Crystal	Case	Theory	Remark	Thermochemical onset at 0 K [eV]
gas-phase dissociative electron attachment e⁻ + MoCp2Me → MoCpMe + Cp⁻	-	r²SCAN-D4//ωB97X-D3(BJ)	not checked against measurements	2.29
gas-phase dissociative electron attachment e⁻ + InMe2(OCH2CF3) → InMe(OCH2CF3) + CH3⁻	-	B2GP-PLYP-D3(BJ)//ωB97X-D3(BJ)	not checked against measurements	2.66
the gas-phase dissociative ionization e⁻ + Ru(C4H6)(CO) → Ru(CO) + 1,3-C4H6⁺ + 2 e⁻	ligand: butadiene	ωB97M-V//ωB97X-D3(BJ)	not checked against measurements; unsure, as CCSD(T) disagrees	11.23
the gas-phase ion-pair formation e⁻ + MoOCl3 → MoCl3⁺ + O⁻ + e⁻	-	CCSD(T)//ωB97X-D3(BJ)	not checked against measurements; some of this molecule's thresholds have a large triples correction	13.73